Calculations on TaV3Ir2Co4 in Pmn21 with SevenNet-0 (machine-learned potential) yield an E_form of -0.28 eV atom⁻¹.
Calculations on Ag3Ni12Fe in P4/mmm, no. 123 with HSE06 hybrid DFT (remark: doubtful: it includes the strain energy of another functional's geometry) yield an E_form of 0.14 eV atom⁻¹.
Calculations on AlIr6Ti5 in Immm, no. 71 with MACE-MPA-0 (machine-learned potential) yield an E_form of -0.91 eV atom⁻¹.
With MS2, we obtain for AlIrCaO6 in P-31c, no. 163 (remark: doubtful: it includes the strain energy of another functional's geometry) an E_form of -1.89 eV atom⁻¹.
Calculations on Al4Pt2Mn in R-3m, no. 166 with DFT-LDA yield an E_form of -0.79 eV atom⁻¹.
With DFT (PBEsol), we obtain for GaInK2Te4 in C2, no. 5 an E_form of -0.62 eV atom⁻¹.
Calculations on Cs2RbFeF6 in I4/m with HSE06 hybrid DFT (remark: doubtful: it includes the strain energy of another functional's geometry) yield an E_form of -2.86 eV atom⁻¹.
With revTPSS, we obtain for Sn2Cu2Ca in P4/nmm, no. 129 (remark: doubtful: it includes the strain energy of another functional's geometry) an E_form of -0.31 eV atom⁻¹.
With PET-OMat-S (machine-learned potential), we obtain for Na2CeN2 in P-3m1 an E_form of -0.64 eV atom⁻¹.
Calculations on Ba2SrInO in P4/mmm with BLYP yield an E_form of -1.34 eV atom⁻¹.
With r2SCAN meta-GGA, we obtain for CdPo (cadmium polonide) in F-43m, no. 216 an E_form of -0.37 eV atom⁻¹.
Calculations on Cd6BeTe7 in R3, no. 146 with DFT (PBEsol) yield an E_form of -0.37 eV atom⁻¹.
Calculations on FeTiTa4 in C2/m, no. 12 with SevenNet-0 (machine-learned potential) yield an E_form of -0.03 eV atom⁻¹.
Calculations on Al5NbTi2 in I4/mmm, no. 139 with optB88-vdW yield an E_form of -0.39 eV atom⁻¹.
Calculations on Hg4GeSTe4 in I4mm, no. 107 with r2SCAN meta-GGA yield an E_form of -0.08 eV atom⁻¹.
With HSE06 hybrid DFT, we obtain for Ag3CoSr4 in R-3m, no. 166 (remark: not the ground state) an E_form of -0.11 eV atom⁻¹.